Simulation summary

With BLYP, we obtain for a (110)-oriented Fe4Co surface in I4/m (13.5 Å film) a net magnetic moment μ of 2.47 μB per atom.
With DFT (PBEsol), we obtain for HfZrN in Pmn2_1 a bulk modulus B0 of 192 GPa.
With DFT (PBEsol), we obtain for Tl2Ga2Te3Se in Fmm2 (remark: doubtful: the gap is so narrow that the bands may be inverted) a me* of 0.48 m0.
Experiment gives the (111) surface of CaF2 (Fm-3m) a surface energy of 0.45 J/m² (single crystal, (111) face, low temperature, cleavage). Calculations on a (111)-oriented cubic CaF2 surface (12.5 Å film) with DFT (PBE) yield a specific surface energy of 0.37 J/m².